formula, symmetry, case, method, remark, theoretical electronic band gap [eV]
HfNb4, "R-3m, No. 166", -, OFR2, -, 0.00
SbSeCl, "C2/m, No. 12", "biaxial ε_∥ = +3%, (100) plane", r2SCAN+D3(BJ), -, 0.99
GeSiC, P3m1, -2% uniaxial strain along [0001], DFT (r2SCAN), -, 0.00
LiScO2, "I41/amd, No. 141", -, hybrid DFT (HSE06), -, 5.74
L12 PtPd3, -, "biaxial ε_∥ = -1%, (001) plane", DFT-PBEsol, -, 0.00
Ga2GeS, "I-42d, No. 122", -, DD-PBE0, -, 1.11
BaMgAu2Ga, I-4m2, -, hybrid DFT (HSE06), -, 0.00
Sc2Te3, "C2/c, No. 15", -, hybrid DFT (HSE06), -, 0.57
Hf2ZrGa3, "Cmmm, No. 65", -, HISS, -, 0.00
Ag2CdSiSeTe3, "Cm, No. 8", -, hybrid DFT (HSE06), -, 1.10
BaSiP2O8, "C2/m, No. 12", pressure: 1.5 GPa, optB86b-vdW, -, 5.63
Sc3Rh2, "P-3m1, No. 164", -, hybrid DFT (HSE06), -, 0.00
CaAt2, "P-3m1, No. 164", -, r2SCAN+D3(BJ), -, 3.59
Mg2NiO3, Immm, "-1.5% uniaxial strain along [100], other dimensions held", hybrid DFT (HSE06), -, 5.27
Ti2Se3, R-3c, +1% biaxial strain in the (0001) plane, hybrid DFT (HSE06), doubtful, 0.95
Ta2W4Mo, "R-3m, No. 166", -, WC, -, 0.00